[DFT-r2SCAN] NdYO2(O2) (space group Cm), (201) surface: surface energy γ = 1.03 J/m2
[r²SCAN+rVV10] tetragonal Ag2 Si1 Te4 Zn1 (space group I-42m, #121): net magnetization = 0.00 μB/atom
[r²SCAN+rVV10] tetragonal As2 Be2 Si1 Te1 (space group I-4m2, #119): formation energy = -0.33 eV per atom
[DFT-r2SCAN] triclinic F4 O2 Rb2 W1 (space group P-1, #2): net magnetization = 0.00 μB/atom
[DFT-r2SCAN] orthorhombic Cs2 Li1 O4 Ta1(012) slab (space group Pca2_1, #29): surface energy γ = 0.24 J/m2
[DFT-r2SCAN] trigonal Ca1 Li3 Si8 (space group P-3m1, #164): formation energy = -0.06 eV per atom
[r²SCAN+rVV10] GeNb2Te4 (space group P-1): shear modulus G = 26 GPa, Young's modulus of elasticity = 64 GPa
[DFT-r2SCAN] Hf2BiS (space group P63/mmc), (10-13) surface: workfunction = 3.90 eV
[DFT-r2SCAN] CsCl-type CaPd(111) slab: workfunction = 3.10 eV
[Boltzmann equation in r²SCAN+rVV10] tetragonal As1 Cd2 I1 (space group I-42d, #122), temperature: 300: r²SCAN+rVV10 κ_l,avg at T = 300 K = 0.69 W/(m K), smallest principal value of the lattice thermal conductivity tensor at 300 K from the Boltzmann transport equation with r²SCAN = 0.67 W/(m K), highest-to-lowest directional ratio of lattice thermal conductivity κ_l at 300 K obtained by solving the BTE with r2SCAN force constants = 1.08, mean phonon Γ/ω at 300 K (r2SCAN BTE) = 6.10 %, wave-like tunneling fraction of the lattice thermal conductivity at 300 K from the Boltzmann transport equation with r2SCAN = 17.21 %
[r²SCAN+U] tetragonal Cd1 Cu2 O4 (space group P4_2/mmc, #131): net magnetization = 0.00 μB/atom
[DFT-HSE06] InAl3S6 (space group I41/amd): average volume per atom = 19.8 Å3/atom
[DFT-r2SCAN] tetragonal Al2 Ir1 Re4 (space group I4/mmm, #139): net magnetization = 0.00 μB/atom
[Meep, on r²SCAN+rVV10] tetragonal La3 N4 O1 Ru1 (space group P4/mbm, #127): WGP ER (λ = 248 nm) = 26.5 dB, wire-grid polarizer transmittance at 248 nm = 48 %
[DFT-r2SCAN] cubic iron mononitride (FeN) (space group F-43m, #216): mass density = 5.30 g/cc, decomposition energy (negative if stable) = -106 meV per atom, cohesive energy E_c = 4.88 eV per atom
[Meep, on r²SCAN] cubic Be1 Ir2 Ti1 (space group Fm-3m, #225): WGP ER (λ = 365 nm) = 53.1 dB, wire-grid polarizer transmittance at 365 nm = 55 %